Calculated properties

* gaseous In(OH), name: hydroxoindium: binary-encounter-Bethe (BEB) theory on Hartree-Fock orbitals with an ωB97M-V threshold (remark: not checked against measurements) total EI cross section (10 eV) 0.161 Å², total EI cross section (12 eV) 0.554 Å², total EI cross section (15 eV) 1.36 Å², total EI cross section (20 eV) 2.56 Å², total EI cross section (30 eV) 4.08 Å², total EI cross section (50 eV) 5.58 Å²
* HCOOH* → CHOH* + O* on Rh(111) precovered with 3.0 CH2CHCH2/nm², surface cell area 1.01 nm²: r2SCAN+rVV10//rev-vdW-DF2 (remark: the same calculation in rev-vdW-DF2 missed its lab check on clean surfaces' barriers; the slab's lower magnetic state isn't used) activation barrier relative to the adsorbed reactant 0.83 eV, ETS − E(separately adsorbed products) 0.82 eV, TS energy vs. gas-phase reactant 0.10 eV, coverage-induced shift of the transition-state energy from its clean-surface value, both relative to the gas phase -0.01 eV
* reaction Al(Me-amd)(CH3)2* → Al(CH3)2* + Me-amd* on Ru(0001), Me-amd: N,N'-dimethylacetamidinate: RPBE//rev-vdW-DF2 TS energy vs. gas-phase reactant 0.12 eV
* amorphous multicomponent oxide with In, Ga and Zn cations in a mole ratio of 3:1:2, metal with a share of the trapped electrons at an O vacancy (charge 0): LAK ΔSCF on r2SCAN geometries (remark: not checked against measurements; a learned potential made the glass; some sites include a lasting rearrangement of the glass) Ga 2p binding energy minus its mean value in the defect-free film (averaged over 5 Ga sites) -0.32 eV, Ga 2p BE shift vs. the defect-free film's Ga mean (lowest of 5 Ga sites) -0.58 eV, highest Ga 2p core-level shift among 5 Ga sites, relative to the mean Ga 2p binding energy of the defect-free film -0.14 eV, dispersion (1 s.d.) of gallium 2p core-level shifts among the 5 such sites occupied by gallium 0.21 eV
* (-111)-oriented monoclinic HfO2 after surface hydroxylation (2.3 × 10¹⁴ terminal and 2.3 × 10¹⁴ bridging OH groups/cm²), Cl atom (in Cl5Si2; bonded to Si, and to Hf of the surface; one of 2 alike) of reacted Si2Cl6 (split into Cl5Si2 (on Hf and O) and Cl (on Hf)), 0.76 nm⁻² coverage: HSE06 ΔSCF on r2SCAN+rVV10 geometries (remark: its lab check passed, but had no case like this; other products may be lower) EB(Cl 2p3/2) (adsorbate-free surface E_vac = 0, calibrated to one experimental line) 204.85 eV
* Lu-substituted wurtzite Ga0.75Sc0.25N (16.7% cation-site substitution), fully relaxed, single Ga28Sc12Lu8N48 SQS: r2SCAN+rVV10 (remark: not checked against measurements) static relative permittivity εr normal to c at constant strain 10.83, low-frequency dielectric constant for E ∥ c, clamped cell 14.56
* AbA–BcB–AbA–BaB stacking configuration of 4-layer WS2, stacking listed bottom to top, anions in uppercase: HSE06 on r2SCAN+rVV10 geometries (remark: not checked against measurements) valence band maximum at the Γ point with respect to the top-surface vacuum level -5.532 eV, layer-resolved VBM weight (layer 1, numbered bottom to top) 12 %, layer-resolved VBM weight (layer 2, numbered bottom to top) 45 %, layer-resolved VBM weight (layer 3, numbered bottom to top) 35 %, layer-resolved VBM weight (layer 4, numbered bottom to top) 7 %, conduction band minimum at K relative to the top vacuum level -3.805 eV
* gas-phase dissociation SnH3(iPr)⁻ → SnH3⁻ + iPr: ωB97M-V//ωB97X-D3(BJ) (remark: not checked against measurements; the ion is at best metastable) reaction energy for dissociation at 0 K 0.15 eV
* loss of Br⁻ from SiBrI3 on gas-phase electron attachment to leave neutral SiI3: B2GP-PLYP-D3(BJ)//ωB97X-D3(BJ) (remark: not checked against measurements) thermochemical onset at 0 K 0.29 eV
* bare, unpassivated (110) RuAl, N atom (bonded to 2 C and Si, and to Ru of the surface) of intact adsorbed SiMe3(NMe2), 1.00 nm⁻² coverage: r2SCAN ΔSCF on r2SCAN+rVV10 geometries (remark: its lab check passed, but had no case like this) nitrogen 1s electron binding energy below the Fermi level after calibration against a single experimental peak 399.31 eV
* amorphous HfOF2, ligand transfer F* + SiCl4 → Cl* + SiFCl3, which hands Cl to a top Hf atom (originally bonded to 6 F), 1.39 nm² cell: transition-state theory on HSE06-D3(BJ)//r2SCAN+rVV10 (remark: r2SCAN+rVV10 missed its lab check on barriers; a higher saddle may lie on the way; one site of one small amorphous model) base-10 logarithm of the forward rate per unoccupied site in s⁻¹, from the gas at 1 Torr, 150 °C -3.6, base-10 logarithm of the forward rate per unoccupied site in s⁻¹, from the gas at 1 Torr, 250 °C -2.8, base-10 logarithm of the forward rate per unoccupied site in s⁻¹, from the gas at 1 Torr, 350 °C -2.2, log10 of the kinetic constant in s⁻¹ for the adsorbed molecule passing over the barrier at 150 °C 0.4, log10 of the kinetic constant in s⁻¹ for the adsorbed molecule passing over the barrier at 250 °C 2.6, log10 of the kinetic constant in s⁻¹ for the adsorbed molecule passing over the barrier at 350 °C 4.1
* the gas-phase dissociation AlCl3(NH3) → AlCl3 + NH3: CCSD(T)//ωB97X-D3(BJ) (remark: not checked against measurements) bond dissociation energy at 0 K 1.58 eV
* reaction Ti(CH3NCH2)* → Ti* + CH3NCH2* on Si-terminated TiSi(210) (axes b < c < a): RPBE//rev-vdW-DF2 activation barrier relative to the adsorbed reactant 1.32 eV
* gaseous In(NH2)3, name: triamidoindium: ωB97M-V//ωB97X-D3(BJ) N 2p contribution to the orbital from which the electron is removed in vertical ionisation 97 %, r.m.s. radius of the orbital that loses an electron on vertical ionisation 2.0 Å
* gaseous AsCl3, name: arsenic trichloride: ωB97M-V//ωB97X-D3(BJ) VIE 10.78 eV
* polar orthorhombic (Pca21) HfO2 with Ba on 3.12% of the cation sites and compensating vacancies on 1.56% of the O sites, (001) film at +1% biaxial strain, one quasi-random Hf31BaO63 cell, single domain, axis 1 the long one and 3 along the polarization as counted from fluorite: r2SCAN meta-GGA (remark: not checked against measurements) elastic stiffness C44 89 GPa, elastic stiffness C55 74 GPa, elastic stiffness C66 110 GPa
* (101) surface of α-cristobalite SiO2 with 4.9 F/nm², etch step (*O)SiF3 + H(g) → *O• + SiHF3(g) (H• breaking the last Si-O back bond, from the Si side; once the site has reacted with 2 HF), 1.63 nm² surface cell: HSE06-D3(BJ)//r2SCAN+rVV10 with a CCSD(T) cluster correction (remark: not checked against measurements) ΔE_ads before reaction (negative if bound) 0.00 eV, energy of the separated products relative to the separated reactants 2.21 eV, reaction energy before product desorption, relative to the separated reactants 1.84 eV, desorption energy of the product molecule 0.37 eV
* alpha-Si3N4 (space group P31c), Sc on Si's site, on the 6c site with 4 N neighbours at a mean 1.74 Å: r2SCAN with HSE06 band edges (remark: less sure for a partly filled d or f shell; the host's gap may be too narrow; this method missed its lab check) (1+/1-) thermodynamic transition level above the valence band edge 0.91 eV, (1+/1-) thermodynamic transition level below the conduction band edge 5.23 eV
* a-TiO2 with an OH site density of 4.1 sites/nm², reaction O-[C3H9Si]* + HfCl4 → O-HfCl3* + [C3H9Si]Cl at a full inhibitor layer of (dimethylamino)trimethylsilane (bound by SiMe3(NMe2) + H* → SiC3H9* + C2H7N; 3.4 per nm²), 1.46 nm² supercell: optB88-vdW//r2SCAN+rVV10 (remark: not checked against measurements; includes a rearrangement of the surface; one patch of a glass that a learned potential made) final-state energy with products adsorbed, relative to reactants at infinite separation -1.26 eV
* amorphous multicomponent oxide with In, Ga and Zn cations in a mole ratio of 3:1:1, H atom (neighbours In at 1.80 Å (which has 5 O), In at 1.97 Å (5 O), Zn at 2.13 Å (4 O); nearest O at 2.37 and 2.45 Å) at an O vacancy holding one H (charge +1; as H on metal; the missing O was bonded to 2 In and 1 Zn; nearest metals In at 1.8 Å, Zn at 1.9 Å, In at 2.1 Å, In at 3.3 Å and Zn at 3.4 Å): LAK on r2SCAN geometries (remark: such values missed their lab check, which had only other elements; a learned potential made the glass; includes a lasting rearrangement of the glass) C_Q(²H) 0.055 MHz, ηQ 0.24
* Pca2₁ ZrO2 with 6.25% Si on the cation sites, (001) epitaxial film, biaxial strain of -3%, alloy modelled by one Zr30Si2O64 SQS, spatially uniform switching where the spacer layers turn polar and the polar layers turn into spacers: HSE06 on r2SCAN+rVV10 geometries (remark: not checked against measurements) ferroelectric switching energy barrier 43.6 meV per formula unit
* the aqueous equilibrium [Mn(NH2OH)(H2O)5]²⁺ + NH2OH ⇌ [Mn(NH2OH)2(H2O)4]²⁺ + H2O, ligand, in any protonation state: hydroxylamine: PBE0-D3(BJ)/SMD//B3LYP-D4 with no outer waters (remark: the same calculation in ωB97M-V/SMD missed its lab check; the method's mean absolute error on like measurements is 8.8 log units) base-10 logarithm of the binding constant K at 25 °C 2.4
* bare (0001)-oriented cobalt surface, ordered monolayer of the thiol C11H24S (R-SH → RS* + ½ H2, R = undecyl): r2SCAN+rVV10 on rev-vdW-DF2 geometries (remark: this kind of calculation missed its lab check) energetically most favorable coverage on a per-molecule basis (out of 3.81, 4.76 and 5.44) 5.44 molecules/nm²
* clean In0.5Ga0.5P (110), reaction AsH3(g) → AsH2* + H* (dissociative adsorption; AsH2 goes to the Ga atom and H to the P atom) at two bonded surface atoms (bare Ga and bare P), 1.36 nm² surface cell: r2SCAN+rVV10 (remark: one random arrangement of the alloy) Bader charge on the reacting P atom in the transition state -0.77 e, Bader charge on the reacting Ga atom in the transition state 0.85 e, Bader charge on the reacting As atom in the transition state 0.32 e, Bader charge on the reacting H atom in the transition state 0.03 e
* amorphous multicomponent oxide with In, Ga and Zn cations in a mole ratio of 1:3:2, O atom (bonded to 2 Ga and 1 Zn; 3.94 Å from the defect) at interstitial H (charge +1; as a hydroxyl; nearest metals Ga at 2.3 Å, Zn at 2.4 Å, Ga at 3.3 Å, Zn at 3.3 Å and Zn at 3.4 Å): HSE06 on r2SCAN geometries (remark: such values missed their lab check; a learned potential made the glass) ¹⁷O quadrupolar coupling constant C_Q 5.80 MHz
* gaseous GaHBr, name: bromohydridogallium: ωB97M-V without VV10//ωB97X-D3(BJ) net dipole moment 1.99 D
* a-SiO2-coated a-InGaZnO4 (model structure 2), O atom (bonded to 1 Ga at 1.96 Å, 2 Zn at 1.98 to 2.12 Å and 1 In at 2.09 Å; 2.9 Å from the defect's centre; 2.8 Å into the amorphous InGaZnO4 from the interface) at an O vacancy with added 2 F (charge 0; 2.0 Å into the amorphous InGaZnO4 from the interface) in a stack: HSE06 ΔSCF (remark: atoms' shifts narrowly missed their lab check; one small model of the interface) O 1s BE shift vs. the same atom without the defect -0.42 eV
* GeAsSe (space group Pnna), C at an interstitial site: DD-RSH-CAM (remark: a lower state may be missing; this method missed its lab check) (1+/0) thermodynamic transition level above the valence band edge 1.03 eV, (1+/0) thermodynamic transition level below the conduction band edge 1.45 eV, (0/2-) thermodynamic transition level above the valence band edge 1.88 eV, (0/2-) thermodynamic transition level below the conduction band edge 0.60 eV
* a-InGaZnO4, O atom (neighbours Ga at 1.83 Å (which has 4 O), Zn at 1.87 Å (4 O), In at 2.18 Å (6 O)), pristine structure from quench run 2, 1 eV line broadening, absolute energy scale set by the measured peak of ZnO: r2SCAN with half a core hole (remark: not checked against measurements; a learned potential made the glass) maximum cross-section σ_max of the 1st of 3 O K-edge absorption peaks 0.79 Mb, peak absorption cross section at the oxygen K edge (2nd peak out of 3) 1.13 Mb, O K-edge XANES intensity at the top of peak 3 of 3 (as a cross section) 0.49 Mb
* wurtzite GaN alloyed with Ca and Sn at 8.33% and 8.33% of the cation sites, respectively, fully relaxed, single Ga40Ca4Sn4N48 SQS: DFT-LDA (remark: not checked against measurements) static relative permittivity εr normal to c at constant strain 10.57, low-frequency dielectric constant for E ∥ c, clamped cell 12.09
* gas-phase reaction InMe2(dmp) + HF → InMe2F + NMe2Pr, dmp: 3-dimethylaminopropyl: transition-state theory on CCSD(T)//PBE0-D3(BJ) (remark: not checked against measurements; the barrier from the reactants' complex may be much higher) log10(k_obs/s⁻¹) under pseudo-first-order conditions, 100 Pa co-reactant, 200 °C -1.2, log10(k_obs/s⁻¹) under pseudo-first-order conditions, 100 Pa co-reactant, 300 °C -0.5, log10(k_obs/s⁻¹) under pseudo-first-order conditions, 100 Pa co-reactant, 400 °C 0.0
* the gas-phase ion-pair formation e⁻ + B(SiMe3)Cl2 → B(SiMe3)Cl⁺ + Cl⁻ + e⁻: ωB97M-V//ωB97X-D3(BJ) (remark: not checked against measurements) thermochemical onset at 0 K 7.75 eV